Computed values

ScInAl [P-6m2], (11-20) surface plane, 7.0 Å film; N12-SX (remark: doubtful); density of states within about 0.2 eV of the Fermi level 0.438 states/eV per atom
Bi2InSb3Te9 [P3m1], zirconium-for-bismuth substitution (site 1 of 2), 1 in 6; HSE06+D3(BJ) (remark: doubtful: it includes the strain energy of another functional's geometry); substitution energy -1.50 eV
Ti3VO8 [Immm]; r2SCAN; volume 10.2 Å³/atom
Cd4STe3 [R3m], neutral Te vacancy (site 1 of 3), 32-atom cell; PBEsol; calculated widest gap near the Fermi level 0.360 eV; calculated gap between filled and empty levels 0.360 eV
Pt2PdSi4 [R-3m], silver-for-platinum substitution, 1 in 8; LDA (remark: doubtful: it includes the strain energy of another functional's geometry); substitution energy 2.54 eV
NbPdGa [I4mm], (110) surface plane, 12.3 Å film; optB86b-vdW; work function 4.43 eV
YScCu2Ga2 [P-3m1], zirconium-for-scandium substitution, 1 in 6; r2SCAN; density of states within about 0.4 eV of the Fermi level 0.488 states/eV per atom
MgHgSeTe [Pmm2], neutral Hg vacancy, 32-atom cell, from the pure elements; r2SCAN (remark: doubtful); formation energy 2.31 eV
ScAg5 [P4/mmm], cadmium-for-silver substitution (next to 10 Ag), 1 in 20; HSE06; density of states within about 0.4 eV of the Fermi level 0.352 states/eV per atom
Cs3As (tricesium arsenide) [P63cm], tin-for-arsenic substitution, 1 in 6; r2SCAN; substitution energy 1.57 eV
MgSnSi2O6 [C2/c], (001) surface plane, 10.3 Å film; HISS; ionization potential 6.75 eV
GdNi7O12 [Im-3], tin-for-nickel substitution (6-fold site), 1 in 14; BEEF-vdW; density of states within about 0.4 eV of the Fermi level 0.584 states/eV per atom; spin polarisation near the Fermi level -17.84 %; net spin moment of the cell 20.05 μB; largest spin moment on one atom 6.748 μB